Simulation summary

Calculations on a neutral Te vacancy in ScTeI (space group P3m1) (27-atom cell) with rVV10 yield a theoretical maximum bandgap in the neighbourhood of the Fermi energy of 0.801 eV and a theoretical occupied-unoccupied gap of 0.000 eV.
With HSE06, we obtain for InAlAsSb(11-20) surface (space group P3m1, no. 156) (4.3-Å-thick slab) an E<sub>vac</sub> − E<sub>CBM</sub> of 3.48 eV.
With MACE-MPA-0 (machine-learned potential), we obtain for ScPtSn(11-20) surface (space group P6<sub>3</sub>mc, no. 186) (9.0-Å-thick slab) a γ<sub>surf</sub> of 1.25 J m-2.
With HISS, we obtain for ordered MnAl<sub>1.5</sub>Ga<sub>1.5</sub> (space group C222, no. 21) a theoretical band gap of 0.00 eV.